{"formula": "CdSc2Te4", "sg": "I-4", "case": "-3% uniaxial strain along [001]", "xc": "DFT-r2SCAN", "conduction-band effective mass [m0]": 0.57}
{"formula": "InAlO3", "sg": "R-3", "xc": "DFT-PBEsol", "conduction-band effective mass [m0]": 0.27}
{"formula": "sillimanite (Al₂SiO₅)", "case": "+2% [001] uniaxial strain", "xc": "DFT-PBEsol", "conduction-band effective mass [m0]": 0.41}
{"formula": "ordered Hf₀.₅Zr₀.₂₅Ti₀.₂₅O₂", "sg": "I4̄2m, tetragonal", "case": "-1% [110] uniaxial strain", "xc": "DFT-PBEsol", "remark": "doubtful", "conduction-band effective mass [m0]": 2.57}
{"formula": "CoNbMo2O10", "sg": "P4mm", "xc": "DFT-PBE", "conduction-band effective mass [m0]": 1.18}
{"formula": "ordered CsCl₀.₈I₀.₂", "sg": "P4/mmm, tetragonal", "xc": "DFT-PBE", "conduction-band effective mass [m0]": 0.43}
{"formula": "Al3PAs2", "sg": "P3m1", "xc": "r²SCAN+D3(BJ)", "conduction-band effective mass [m0]": 0.32}
{"formula": "GeTi₃O₈", "sg": "R3m, rhombohedral", "case": "+1.2% biaxial strain parallel to (0001)", "xc": "DFT-PBEsol", "conduction-band effective mass [m0]": 1.30}